{"formula": "CH3O(ads) on Ir(111) with an initial EtCp coverage of 1.9 per nm²", "case": "1.61 nm² cell", "xc": "rev-vdW-DF2", "closest O(ads)–Ir(surf) contact [Å]": 2.02, "longest C–H bond in the adsorbed species [Å]": 1.12, "length of the C–O bond in the adsorbed state [Å]": 1.40}